At the r²SCAN level, an In atom (neighbours O at 2.05, 2.17, 2.26 and 2.31 Å; H at 1.75 Å; nearest metal Ga at 2.92 Å; 1.75 Å from the defect) at an O vacancy holding one H (charge -1; as H on metal; the missing O was bonded to 2 In and 1 Ga; nearest metals Zn at 1.6 Å, Ga at 1.7 Å, In at 2.3 Å, In at 2.5 Å and In at 3.7 Å) in amorphous mixed oxide of indium, gallium and zinc in the atomic proportions 1:2:1 (remark: not checked against measurements; a learned potential made the glass; metals trap two of the electrons, and in HSE06 such forms are almost never as stable as charge +1; without the cell's charged background, about 0.2 eV higher per unit of positive charge; with the core hole its sign may differ) shows an initial-state In 1s binding energy relative to the average for indium in the defect-free film of 0.14 eV and an In 1s binding energy shift in the initial-state approximation, relative to the same atom without the defect of 0.07 eV. At the r²SCAN level, an In atom (neighbours O at 2.14, 2.17, 2.24, 2.25 and 2.40 Å; H at 1.72 Å; nearest metal Ga at 3.11 Å; 1.72 Å from the defect) at interstitial H (charge -1; as H on metal; nearest metals In at 1.7 Å, Ga at 2.3 Å, Ga at 2.7 Å, Ga at 2.9 Å and Ga at 3.0 Å) in amorphous ternary oxide containing indium and gallium in a mole ratio of 1 to 5 (remark: not checked against measurements; a learned potential made the glass; usually not the lowest form at this charge; includes a lasting rearrangement of the glass; without the cell's charged background, about 0.2 eV higher per unit of positive charge; with the core hole its sign may differ) shows an initial-state In 1s binding energy relative to the average for indium in the defect-free film of -0.40 eV and an In 1s binding energy shift in the initial-state approximation, relative to the same atom without the defect of -0.21 eV. At the r²SCAN level, an In atom (bonded to 5 O; 2.33 Å from the defect) at an O vacancy (charge +2; the missing O was bonded to 2 In and 1 Zn; nearest metals Zn at 2.3 Å, In at 2.3 Å, In at 2.8 Å, In at 3.1 Å and In at 3.2 Å) in amorphous mixed oxide of indium, gallium and zinc in the atomic proportions 2:1:3 (remark: not checked against measurements; a learned potential made the glass; without the cell's charged background, about 0.2 eV higher per unit of positive charge; with the core hole its sign may differ) shows an initial-state In 1s binding energy relative to the average for indium in the defect-free film of -0.13 eV and an In 1s binding energy shift in the initial-state approximation, relative to the same atom without the defect of 0.00 eV. According to r²SCAN, an In atom (bonded to 6 O; 3.95 Å from the defect) at an O vacancy with one H 2.6 Å away (charge -1; as H on metal; the missing O was bonded to 2 In and 1 Ga; the metals nearest to the vacant site are In at 1.4 Å, In at 1.9 Å, Ga at 2.2 Å, In at 3.4 Å and In at 3.4 Å) in amorphous In-Ga oxide (In:Ga = 2:1) (remark: not checked against measurements; a learned potential made the glass; metals trap two of the electrons, and in HSE06 such forms are almost never as stable as charge +1; without the cell's charged background, about 0.2 eV higher per unit of positive charge; with the core hole its sign may differ) has an initial-state In 1s binding energy relative to the average for indium in the defect-free film of -0.43 eV and an In 1s binding energy shift in the initial-state approximation, relative to the same atom without the defect of -0.04 eV.